Simulation summary

Crystal, Functional, Tuned fraction of short-range exact exchange [%], Wannier function spread (tuning orbital) [Å²]
pyrochlore-type La₂Zr₂O₇, an optimally tuned hybrid (PBE-based), 24.9, 1.34